DFT results

Crystal	Symmetry	System	Theory	Remark	Result
orthorhombic CdZnTeSe	#24	positive charge carriers (holes)	r2SCAN + spin-orbit coupling	The undoped crystal's own electrons and holes change the coefficient by 10 μV/K or more up to 10¹⁸ per cm³ at 900 K, and the second set's often at heavier doping and lower temperature too. Those values hang on the gap, and on giving electrons and holes the same relaxation time. r2SCAN usually makes a gap too narrow. HSE06 gives these bands a gap of 1.41 eV	highest power factor normalised by the relaxation time at room temperature 5.7 ×10¹⁰ W/(m K² s); highest power factor normalised by the relaxation time at 600 K 19 ×10¹⁰ W/(m K² s); highest power factor normalised by the relaxation time at 900 K 38 ×10¹⁰ W/(m K² s)
rhombohedral Rb$_3$Au$_3$Sb$_2$	#166	free carriers (electrons)	HSE06 + spin-orbit coupling	-	highest power factor normalised by the relaxation time at room temperature 10 ×10¹⁰ W/(m K² s); highest power factor normalised by the relaxation time at 600 K 32 ×10¹⁰ W/(m K² s); highest power factor normalised by the relaxation time at 900 K 53 ×10¹⁰ W/(m K² s)
cubic Ca$_6$Si$_2$NF	#225	free carriers (electrons)	HSE06 + spin-orbit coupling	-	highest power factor normalised by the relaxation time at room temperature 4.7 ×10¹⁰ W/(m K² s); highest power factor normalised by the relaxation time at 600 K 13 ×10¹⁰ W/(m K² s); highest power factor normalised by the relaxation time at 900 K 23 ×10¹⁰ W/(m K² s)
monoclinic HfSe$_3$	#11	positive charge carriers (holes)	r2SCAN + spin-orbit coupling	The undoped crystal's own electrons and holes change the coefficient by 10 μV/K or more up to 10¹⁹ per cm³ at 600 K and up to 10²⁰ at 900 K, and the second set's often at heavier doping and lower temperature too. Those values, of which some even have their sign reversed, hang on the gap, and on giving electrons and holes the same relaxation time. r2SCAN usually makes a gap too narrow. HSE06 gives these bands a gap of 0.79 eV	highest power factor normalised by the relaxation time at room temperature 7.1 ×10¹⁰ W/(m K² s); highest power factor normalised by the relaxation time at 600 K 16 ×10¹⁰ W/(m K² s); highest power factor normalised by the relaxation time at 900 K 29 ×10¹⁰ W/(m K² s)
triclinic BaSiTe$_3$	#2	free carriers (electrons)	r2SCAN + spin-orbit coupling	The undoped crystal's own electrons and holes change the coefficient by 10 μV/K or more up to 10¹⁸ per cm³ at 900 K, and the second set's often at heavier doping and lower temperature too. Those values hang on the gap, and on giving electrons and holes the same relaxation time. r2SCAN usually makes a gap too narrow. HSE06 gives these bands a gap of 1.43 eV	highest power factor normalised by the relaxation time at room temperature 14 ×10¹⁰ W/(m K² s); highest power factor normalised by the relaxation time at 600 K 28 ×10¹⁰ W/(m K² s); highest power factor normalised by the relaxation time at 900 K 38 ×10¹⁰ W/(m K² s)
orthorhombic Sr$_2$MgBiSb	#36	free carriers (electrons)	r2SCAN + spin-orbit coupling	The undoped crystal's own electrons and holes change the coefficient by 10 μV/K or more up to 10¹⁸ per cm³ at 900 K, and the second set's often at heavier doping and lower temperature too. Those values hang on the gap, and on giving electrons and holes the same relaxation time. r2SCAN usually makes a gap too narrow. HSE06 gives these bands a gap of 0.88 eV	highest power factor normalised by the relaxation time at room temperature 4.5 ×10¹⁰ W/(m K² s); highest power factor normalised by the relaxation time at 600 K 13 ×10¹⁰ W/(m K² s); highest power factor normalised by the relaxation time at 900 K 23 ×10¹⁰ W/(m K² s)
rhombohedral LaAgO$_2$	#166	positive charge carriers (holes)	HSE06 + spin-orbit coupling	-	highest power factor normalised by the relaxation time at room temperature 36 ×10¹⁰ W/(m K² s); highest power factor normalised by the relaxation time at 600 K 53 ×10¹⁰ W/(m K² s); highest power factor normalised by the relaxation time at 900 K 65 ×10¹⁰ W/(m K² s)
layered antiperovskite Li7O2Br3	I4/mmm	holes	r2SCAN + spin-orbit coupling	-	highest power factor normalised by the relaxation time at room temperature 18 ×10¹⁰ W/(m K² s); highest power factor normalised by the relaxation time at 600 K 36 ×10¹⁰ W/(m K² s); highest power factor normalised by the relaxation time at 900 K 39 ×10¹⁰ W/(m K² s)
tetragonal LiGeBO$_4$	#82	positive charge carriers (holes)	HSE06 + spin-orbit coupling	-	highest power factor normalised by the relaxation time at room temperature 32 ×10¹⁰ W/(m K² s); highest power factor normalised by the relaxation time at 600 K 41 ×10¹⁰ W/(m K² s); highest power factor normalised by the relaxation time at 900 K 41 ×10¹⁰ W/(m K² s)
monoclinic Ba$_2$Ta$_6$O$_{15}$(TeO$_3$)$_2$	#12	free carriers (electrons)	HSE06 + spin-orbit coupling	-	highest power factor normalised by the relaxation time at room temperature 16 ×10¹⁰ W/(m K² s); highest power factor normalised by the relaxation time at 600 K 37 ×10¹⁰ W/(m K² s); highest power factor normalised by the relaxation time at 900 K 52 ×10¹⁰ W/(m K² s)
cubic Sr$_3$B$_2$N$_4$	#221	free carriers (electrons)	HSE06 + spin-orbit coupling	-	highest power factor normalised by the relaxation time at room temperature 2.6 ×10¹⁰ W/(m K² s); highest power factor normalised by the relaxation time at 600 K 7.0 ×10¹⁰ W/(m K² s); highest power factor normalised by the relaxation time at 900 K 13 ×10¹⁰ W/(m K² s)
tetragonal Zn$_2$TeS	#115	positive charge carriers (holes)	HSE06 + spin-orbit coupling	-	peak thermoelectric power factor per relaxation time at room temperature for a thermopower magnitude of 100 μV/K or more 2.7 ×10¹⁰ W/(m K² s)
4H-SnS$_2$	-	free carriers (electrons)	HSE06 + spin-orbit coupling	-	highest power factor normalised by the relaxation time at room temperature 9.5 ×10¹⁰ W/(m K² s); highest power factor normalised by the relaxation time at 600 K 28 ×10¹⁰ W/(m K² s); highest power factor normalised by the relaxation time at 900 K 56 ×10¹⁰ W/(m K² s)
orthorhombic YBiO$_3$	#62	positive charge carriers (holes)	HSE06 + spin-orbit coupling	-	highest power factor normalised by the relaxation time at room temperature 5.2 ×10¹⁰ W/(m K² s); highest power factor normalised by the relaxation time at 600 K 14 ×10¹⁰ W/(m K² s); highest power factor normalised by the relaxation time at 900 K 24 ×10¹⁰ W/(m K² s)
monoclinic TaNbO$_5$	#9	positive charge carriers (holes)	HSE06 + spin-orbit coupling	-	highest power factor normalised by the relaxation time at room temperature 12 ×10¹⁰ W/(m K² s); highest power factor normalised by the relaxation time at 600 K 27 ×10¹⁰ W/(m K² s); highest power factor normalised by the relaxation time at 900 K 36 ×10¹⁰ W/(m K² s)
gamma-Si$_3$N$_4$	-	positive charge carriers (holes)	r2SCAN + spin-orbit coupling	-	highest power factor normalised by the relaxation time at room temperature 60 ×10¹⁰ W/(m K² s); highest power factor normalised by the relaxation time at 600 K 120 ×10¹⁰ W/(m K² s); highest power factor normalised by the relaxation time at 900 K 150 ×10¹⁰ W/(m K² s)
HgCd2Te3	Cmc21	holes	r2SCAN + spin-orbit coupling	The undoped crystal's own electrons and holes change the coefficient by 10 μV/K or more up to 10¹⁸ per cm³ at 600 K and up to 10¹⁹ at 900 K, and the second set's often at heavier doping and lower temperature too. Those values, of which some even have their sign reversed, hang on the gap, and on giving electrons and holes the same relaxation time. r2SCAN usually makes a gap too narrow. HSE06 gives these bands a gap of 0.76 eV	highest power factor normalised by the relaxation time at room temperature 4.6 ×10¹⁰ W/(m K² s); highest power factor normalised by the relaxation time at 600 K 13 ×10¹⁰ W/(m K² s); highest power factor normalised by the relaxation time at 900 K 24 ×10¹⁰ W/(m K² s)
trigonal YAgS$_2$	#156	positive charge carriers (holes)	r2SCAN + spin-orbit coupling	-	highest power factor normalised by the relaxation time at room temperature 19 ×10¹⁰ W/(m K² s); highest power factor normalised by the relaxation time at 600 K 44 ×10¹⁰ W/(m K² s); highest power factor normalised by the relaxation time at 900 K 73 ×10¹⁰ W/(m K² s)
RbAl(SO4)2	P-3m1	holes	r2SCAN + spin-orbit coupling	-	highest power factor normalised by the relaxation time at room temperature 33 ×10¹⁰ W/(m K² s); highest power factor normalised by the relaxation time at 600 K 40 ×10¹⁰ W/(m K² s); highest power factor normalised by the relaxation time at 900 K 39 ×10¹⁰ W/(m K² s)
wolframite-type GaTaO$_4$	#13	positive charge carriers (holes)	HSE06 + spin-orbit coupling	-	highest power factor normalised by the relaxation time at room temperature 32 ×10¹⁰ W/(m K² s); highest power factor normalised by the relaxation time at 600 K 46 ×10¹⁰ W/(m K² s); highest power factor normalised by the relaxation time at 900 K 48 ×10¹⁰ W/(m K² s)
rhombohedral KAuF$_6$	#166	free carriers (electrons)	r2SCAN + spin-orbit coupling	-	highest power factor normalised by the relaxation time at room temperature 32 ×10¹⁰ W/(m K² s); highest power factor normalised by the relaxation time at 600 K 38 ×10¹⁰ W/(m K² s); highest power factor normalised by the relaxation time at 900 K 36 ×10¹⁰ W/(m K² s)
γ-SeO$_2$	-	free carriers (electrons)	r2SCAN + spin-orbit coupling	-	highest power factor normalised by the relaxation time at room temperature 9.5 ×10¹⁰ W/(m K² s); highest power factor normalised by the relaxation time at 600 K 19 ×10¹⁰ W/(m K² s); highest power factor normalised by the relaxation time at 900 K 25 ×10¹⁰ W/(m K² s)
orthorhombic ScInO$_3$	#62	positive charge carriers (holes)	r2SCAN + spin-orbit coupling	-	highest power factor normalised by the relaxation time at room temperature 7.2 ×10¹⁰ W/(m K² s); highest power factor normalised by the relaxation time at 600 K 19 ×10¹⁰ W/(m K² s); highest power factor normalised by the relaxation time at 900 K 29 ×10¹⁰ W/(m K² s)
Lu2Hf2O7	C2/m	electrons	HSE06 + spin-orbit coupling	-	highest power factor normalised by the relaxation time at room temperature 2.8 ×10¹⁰ W/(m K² s); highest power factor normalised by the relaxation time at 600 K 7.9 ×10¹⁰ W/(m K² s); highest power factor normalised by the relaxation time at 900 K 14 ×10¹⁰ W/(m K² s)
tetragonal Zn$_2$SeS	#115	positive charge carriers (holes)	HSE06 + spin-orbit coupling	-	highest power factor normalised by the relaxation time at room temperature 8.5 ×10¹⁰ W/(m K² s); highest power factor normalised by the relaxation time at 600 K 33 ×10¹⁰ W/(m K² s); highest power factor normalised by the relaxation time at 900 K 66 ×10¹⁰ W/(m K² s)
monoclinic Hg$_2$As$_3$Br	#15	free carriers (electrons)	HSE06 + spin-orbit coupling	-	highest power factor normalised by the relaxation time at room temperature 7.2 ×10¹⁰ W/(m K² s); highest power factor normalised by the relaxation time at 600 K 23 ×10¹⁰ W/(m K² s); highest power factor normalised by the relaxation time at 900 K 38 ×10¹⁰ W/(m K² s)
tetragonal LaCuOTe	#129	positive charge carriers (holes)	r2SCAN + spin-orbit coupling	-	highest power factor normalised by the relaxation time at room temperature 4.1 ×10¹⁰ W/(m K² s); highest power factor normalised by the relaxation time at 600 K 13 ×10¹⁰ W/(m K² s); highest power factor normalised by the relaxation time at 900 K 24 ×10¹⁰ W/(m K² s)
trigonal HgGeSe	#156	positive charge carriers (holes)	r2SCAN + spin-orbit coupling	The undoped crystal's own electrons and holes change the coefficient by 10 μV/K or more up to 10¹⁹ per cm³ at 300 K, up to 10²⁰ at 600 K and up to 10²⁰ at 900 K, and the second set's often at heavier doping and lower temperature too. Those values, of which some even have their sign reversed, hang on the gap, and on giving electrons and holes the same relaxation time. r2SCAN usually makes a gap too narrow. HSE06 gives these bands a gap of 0.20 eV	highest power factor normalised by the relaxation time at room temperature 8.3 ×10¹⁰ W/(m K² s); highest power factor normalised by the relaxation time at 600 K 19 ×10¹⁰ W/(m K² s); highest power factor normalised by the relaxation time at 900 K 29 ×10¹⁰ W/(m K² s)
gamma-SnF$_2$	#92	positive charge carriers (holes)	HSE06 + spin-orbit coupling	-	highest power factor normalised by the relaxation time at room temperature 4.6 ×10¹⁰ W/(m K² s); highest power factor normalised by the relaxation time at 600 K 13 ×10¹⁰ W/(m K² s); highest power factor normalised by the relaxation time at 900 K 22 ×10¹⁰ W/(m K² s)
SrCaSi	Pnma	holes	r2SCAN + spin-orbit coupling	The undoped crystal's own electrons and holes change the coefficient by 10 μV/K or more up to 10¹⁸ per cm³ at 600 K and up to 10¹⁹ at 900 K, and the second set's often at heavier doping and lower temperature too. Those values, of which some even have their sign reversed, hang on the gap, and on giving electrons and holes the same relaxation time. r2SCAN usually makes a gap too narrow. HSE06 gives these bands a gap of 0.86 eV	highest power factor normalised by the relaxation time at room temperature 13 ×10¹⁰ W/(m K² s); highest power factor normalised by the relaxation time at 600 K 25 ×10¹⁰ W/(m K² s); highest power factor normalised by the relaxation time at 900 K 33 ×10¹⁰ W/(m K² s)
Rb2Zn3S4	Ibam	holes	HSE06 + spin-orbit coupling	-	highest power factor normalised by the relaxation time at room temperature 19 ×10¹⁰ W/(m K² s); highest power factor normalised by the relaxation time at 600 K 37 ×10¹⁰ W/(m K² s); highest power factor normalised by the relaxation time at 900 K 45 ×10¹⁰ W/(m K² s)
hexagonal Y$_3$Rh$_9$Sn$_3$Si$_2$	#189	free carriers (electrons)	r2SCAN + spin-orbit coupling	The undoped crystal's own electrons and holes change the coefficient by 10 μV/K or more up to 10²¹ per cm³ at 300 K, up to 10²¹ at 600 K and up to 10²¹ at 900 K, and the second set's often at heavier doping and lower temperature too. Those values hang on the overlap, and on giving electrons and holes the same relaxation time. HSE06 gives these bands no gap	highest power factor normalised by the relaxation time at room temperature 4.4 ×10¹⁰ W/(m K² s); highest power factor normalised by the relaxation time at 600 K 8.4 ×10¹⁰ W/(m K² s); highest power factor normalised by the relaxation time at 900 K 10 ×10¹⁰ W/(m K² s)